[HISS] O-vacancy defect near the interface of an amorphous HfO2 film on amorphous SiO2, 1.5 Å from interface 1 on the amorphous SiO2 side (remark: one site in one model; the carrier is trapped on other atoms nearby; the same calculation in HSE06 missed its lab check): Et − Ev (0/-1), a-HfO2 = 5.91 eV, Et − Ev (-1/-2), a-HfO2 = 6.04 eV
[TASK] Hf_Al near the a-HfO2/a-Al2O3 interface, 1.1 Å from interface 1 in a-Al2O3, coordinated by 5 O (remark: one site in one model; a metastable level in HSE06; the glass itself may hold the carrier; the same calculation in HSE06 missed its lab check): Et − Ev (+1/0), a-HfO2 = 5.02 eV